{"formula": "In2O3 with an amorphous structure", "case": "O atom (bonded to 4 In at 2.16 to 2.36 Å), quenched structure 6, no defects", "xc": "HSE06 on r2SCAN geometries", "remark": "such values missed their lab check; a learned potential made the glass", "C_Q (e²qQ/h) of ¹⁷O [MHz]": -2.90}
{"formula": "Zr at the Σ13 (31-40)[0001] symmetric tilt grain boundary in hcp Ru", "case": "substituting for Ru 0.7 Å from the boundary plane, one solute atom per 0.83 nm²", "xc": "DFT-r2SCAN", "remark": "this method missed its lab check", "ΔE_seg (bulk Ru substitutional reference, negative = exothermic segregation) [eV]": -0.65}
{"formula": "all-amorphous Al2O3-on-SiO2 stack", "case": "O atom (bonded to 1 H at 1.00 Å and 2 Al at 1.85 to 1.92 Å; bonded to the added H; 2.6 Å into the amorphous Al2O3 from the interface) at an O vacancy with added 2 H (charge +2; 1.8 Å into the amorphous Al2O3 from the interface) in a stack", "xc": "r2SCAN ΔSCF on HSE06 geometries", "remark": "atoms' shifts narrowly missed their lab check; one small model of the interface; includes a wider rearrangement of the stack", "O 1s core-level shift relative to the same atom in the defect-free structure [eV]": 2.59}
{"formula": "tetragonal PbTiO3(001) thin film (space group P4mm) with platinum (001) top and bottom electrodes shorted together", "case": "PbO-terminated, 17 cation planes thick, fcc Pt electrodes lattice-matched to the film, sharp monodomain model, top interface's terminal cations fully replaced by Ba", "xc": "PBEsol with a finer k-mesh on r2SCAN+rVV10 geometries", "remark": "not checked against measurements", "E_up − E_down per unit area [J m-2]": 0.06}
{"formula": "amorphous HfO2 on amorphous InGaZn4O7", "case": "O atom (bonded to 1 H at 0.97 Å and 2 Hf at 2.24 to 2.31 Å; bonded to the added H; 0.3 Å into the amorphous HfO2 from the interface) at an O vacancy with added 2 H (charge +4; 0.5 Å into the amorphous InGaZn4O7 from the interface) in a stack", "xc": "PBEsol ΔSCF on HSE06 geometries", "remark": "atoms' shifts narrowly missed their lab check; one small model of the interface; includes a wider rearrangement of the stack; an unsure alignment; atoms move off their sites; the passivant doesn't stay bonded at the defect; the defect has rebonded away from its first site", "O 1s core-level shift relative to the same atom in the defect-free structure [eV]": 1.98, "initial-state term of ΔE_B(O 1s) relative to the same atom in the defect-free model [eV]": 1.41, "O 1s ΔBE, final-state part (with defect minus without, same atom) [eV]": 0.57}
{"formula": "reaction of adsorbed MoO2Br2 with adsorbed hydrogen to form adsorbed MoO2Br and adsorbed HBr on Mo/Si-terminated tetragonal MoSi2(110)", "xc": "r2SCAN+rVV10//rev-vdW-DF2", "remark": "this method puts whole depositions too far uphill", "ΔE_r (each adsorbed species calculated separately) [eV]": 1.42}
{"formula": "gas-phase dissociative electron attachment e⁻ + AsMe2(NEt2) → AsMe(NEt2)⁻ + CH3", "xc": "B2GP-PLYP-D3(BJ)//ωB97X-D3(BJ)", "remark": "not checked against measurements", "0 K thermochemical limit for the reaction [eV]": 1.85}
{"formula": "O interstitial near the interface of SiO2 and Si0.75Ge0.25(001) strained to Si", "case": "0.8 Å into the Si0.75Ge0.25 from interface 2, bonded to 2 Si at charge 0, bonded to 2 Si at charge -2, Fermi level at the VBM of Si0.75Ge0.25, against O2 molecules", "xc": "DFT-r2SCAN", "remark": "one site in one model; its rebonding leaves an atom further out short of a bond; not checked against measurements", "formation energy, charge state -1 [eV]": -0.11, "formation energy, charge state -2 [eV]": -0.04}
{"formula": "Ge-doped InAlP2 (P4̅m2), 6.25% Ge_P, 1.4×10²¹ cm⁻³", "case": "ordered alloy, periodically repeated neutral dopants, lattice constants fixed at the undoped r2SCAN values, no SOC", "xc": "TASK on r2SCAN geometries", "remark": "not checked against measurements; its carriers are neither clearly free nor bound", "doping-induced shift ΔE of the lowest sublevel of the split CB edge for minority-spin electrons [eV]": 0.032, "spectral weight of the lowest component of the split conduction band minimum in the minority-spin channel [%]": 48, "doping-induced energy shift of the second-lowest CBM sublevel, minority spin [eV]": 0.078, "spectral weight of the second-lowest-energy component of the split conduction band minimum in the minority-spin channel [%]": 49}
{"formula": "individual Hf atom on the (111) surface of Ir", "xc": "r2SCAN+rVV10", "d_min(adatom–Ir) at the saddle point of the lowest-energy hopping path [Å]": 2.41, "height above the topmost atom of the clean surface at the saddle point of the lowest-barrier hop [Å]": 1.94, "Bader charge in the transition state (TS) of the easiest hop [e]": 1.47, "absolute value of the Hirshfeld-projected spin moment on the adatom, easiest-hop TS [μB]": 0.00}
{"formula": "the aqueous cleavage of the Si-N bond of SiF3-NHSi(NH2)3 (a cluster model of silicon nitride) by OH⁻", "case": "3 further explicit waters, etchant at 1 mol/L, associative path", "xc": "LC-ωPBE-D3(BJ)/SMD//B3LYP-D4", "remark": "this method missed its lab check", "G(reactant complex) − G(separated reactants) at 25 °C [kJ mol⁻¹]": 22.2, "ΔG at 25 °C from the separated reactants to the first transition state (Si–O bond formation with hydrogen transfer) [kJ mol⁻¹]": 40.1, "relative free energy ΔG of the adduct IM1 at 25 °C (separated reactants taken as zero) [kJ mol⁻¹]": -66.5, "G(TS2) − G(separated reactants) for H transfer at 25 °C [kJ mol⁻¹]": -8.9, "G_rel of intermediate 2 (adduct, 25 °C, reference: reactants at infinite separation) [kJ mol⁻¹]": -14.9, "Gibbs free energy of the third intermediate (adduct) relative to the separated reactants at 25 °C [kJ mol⁻¹]": -29.3}
{"formula": "SiH3Cl* → SiH2Cl* + H* elementary reaction on Si-terminated MnP-type RhSi ((011) facet, axes b < a < c) with an F precoverage of 15.2 per nm²", "case": "cell cross-section 1.58 nm^2", "xc": "r2SCAN+rVV10//rev-vdW-DF2", "remark": "the same calculation in rev-vdW-DF2 missed its lab check on clean surfaces' barriers; the layer has a lower arrangement that the search missed; the surface itself rearranges; counts from the reactant's rearranged layer; the top may be too high, as its layer is in a higher form than the reactant's; may include a further rebuilding of the surface; the layer is metastable; a lower path, on which other bonds change too, may exist; only an estimate, as no saddle converged; a reactant or product has no intact minimum", "TS energy vs. gas-phase reactant [eV]": 1.37}